C23H24Cl2CoN5O2P (P1) / r2SCAN+rVV10 / formation enthalpy: -0.2 eV per atom
Cs$_3$SmF$_6$ (C2/m, No. 12) / r²SCAN / nearest-neighbour Sm–F distance: 2.24 Å / nearest-neighbour Cs–F distance: 2.91 Å
Ag$_2$AuF (P4/mmm, No. 123) / r²SCAN / volume: 15 Å³/atom
Cu$_2$Cr$_3$TaS$_8$ (Pmma, No. 51) / r²SCAN / copper 3d density of states at the Fermi energy per eV per copper atom: 0.31 / chromium 3d density of states at the Fermi energy per eV per chromium atom: 0.15 / tantalum 5d density of states at the Fermi energy per eV per tantalum atom: 0.35 / sulfur 3p density of states at the Fermi energy per eV per sulfur atom: 0.21
Rb2CoF4 (I4/mmm) / r2SCAN+U / nearest-neighbour Co–F distance: 2.03 Å / nearest-neighbour Rb–F distance: 2.83 Å
RbKS2 (P-62m) / r2SCAN + spin-orbit coupling / SOC-induced valence-band spin splitting: 0.00 meV / conduction-band spin splitting: 0.00 meV
BaMn$_2$As$_2$ (I4/mmm, No. 139) / r²SCAN / effective mass of electrons: 0.38 m_e
Na$_3$Ag$_5$Cl$_8$ (R$\bar{3}$m, No. 166) / r²SCAN / principal EFG component V$_{zz}$ at the Na site: -0.033 ×10²¹ V/m² / quadrupole asymmetry parameter for sodium: 0.83 / magnitude of C$_Q$(Na): 0.083 MHz / maximum sodium nuclear quadrupole resonance (NQR) frequency: 0.046 MHz